First-principles data

aniline adsorbed on α-cristobalite SiO2(101) with 2.4 OSiMe3 and 2.4 OH per nm², coverage 0.61 per nm², intact by rev-vdW-DF2//r2SCAN+rVV10 (remark: not checked against measurements; distant slab atoms move, so it may depend on the cell's size; one of several forms of this termination) → adsorption energy (negative if bound) -0.76 eV